Calculated properties

Calculations on interstitial N next to interstitial N in wurtzite AlN [P63mc] (charge -1, spin 1/2, about C1 symmetry, nucleus: Al with 4 N at 1.82 to 1.90 Å, 4.18 Å from the atom with the most spin) with HSE (remark: the isotropic part lacks core polarization) yield a ²⁷Al principal hyperfine constant Aii (smallest in magnitude) of 4.97 MHz, an intermediate-magnitude principal component of A(²⁷Al) of 5.15 MHz and a largest-magnitude principal value of the ²⁷Al hyperfine tensor of 10.0 MHz.
Calculations on a defect pair of a La dopant on an Al site and the O vacancy (La_Al–V_O) in alpha-Al2O3 (charge -1, spin 1/2, about C1 symmetry, nucleus: Al with 5 O at 1.82 to 2.06 Å, 2.76 Å from the atom with the most spin) with HSE (remark: the isotropic part lacks core polarization) yield a ²⁷Al principal hyperfine constant Aii (smallest in magnitude) of 614 MHz, an intermediate-magnitude principal component of A(²⁷Al) of 615 MHz and a largest-magnitude principal value of the ²⁷Al hyperfine tensor of 699 MHz.